{"compound": "tetragonal Ir₄Cu", "space_group": "I4/m, no. 87", "method": "GGA-PBEsol", "V/N [Å³/atom]": 14}
{"compound": "monoclinic Ti₄TlIn₃Sn₄", "space_group": "Cm, no. 8", "method": "PET-OMat-S (machine-learned potential)", "remark": "doubtful: the cell and its end members may not have kept one structure", "ΔH_mix relative to TiInSn (Cmcm) and TiTlSn (Cmcm) [meV/atom]": 31.08}
{"compound": "cubic Cu₃SbS₄", "space_group": "P4̄3m, no. 215", "system": "Pt at the Cu position, 1/12 substitution", "method": "BEEF-vdW", "DOS near E_F (about ±0.4 eV) [states/eV per atom]": 0.419}
{"compound": "(110)-oriented tetragonal HfAg₄Zn₅ surface", "space_group": "P4/mmm, no. 123", "system": "4.3 Å thick", "method": "r²SCAN+D3(BJ)-ATM", "remark": "doubtful: it includes the strain energy of another functional's geometry", "specific surface energy [J/m2]": 1.2}
{"compound": "triclinic In₇SnAs₅Sb", "space_group": "P1, no. 1", "system": "dopants on nearby sites", "method": "HSE06", "theoretical HOMO-LUMO gap [eV]": 0.049}
{"compound": "KAuTe2", "space_group": "P4/mbm", "method": "r²SCAN", "V/N [Å³/atom]": 34}
{"compound": "(110)-oriented tetragonal LiPdH surface", "space_group": "P4/mmm, no. 123", "system": "9.7 Å thick", "method": "WC", "remark": "doubtful: it includes the strain energy of another functional's geometry", "specific surface energy [J/m2]": 1.2}
{"compound": "trigonal NaHgBiF₆", "space_group": "P3, no. 143", "system": "neutral interstitial H, 27-atom supercell, elemental reference states", "method": "SevenNet-0+D3(BJ) (machine-learned potential)", "ΔE_f [eV]": -0.8}
{"compound": "monoclinic Au₆Ag₂Zn₃", "space_group": "C2/m, no. 12", "method": "HSE06", "remark": "doubtful: it includes the strain energy of another functional's geometry", "formation energy [eV/atom]": -0.2}
{"compound": "tetragonal MgMnSn", "space_group": "P4/nmm, no. 129", "system": "Cd at the Mg position, 1/8 substitution", "method": "r²SCAN", "DOS near E_F (about ±0.4 eV) [states/eV per atom]": 0.435, "spin polarisation near the Fermi level [%]": -29.80, "total spin moment m_s of the cell [μ_B]": 30.98, "largest local magnetic moment (spin contribution) [μ_B]": 4.077}
{"compound": "monoclinic ZrNi₂Al₅", "space_group": "C2/m, no. 12", "method": "HSE12", "DOS near E_F (about ±0.4 eV) [states/eV per atom]": 0.176}
{"compound": "(010)-oriented monoclinic InGa₂P₂Sb surface", "space_group": "Cm, no. 8", "system": "6.2 Å thick", "method": "GGA-PBEsol", "valence band maximum below the vacuum level [eV]": 5.1}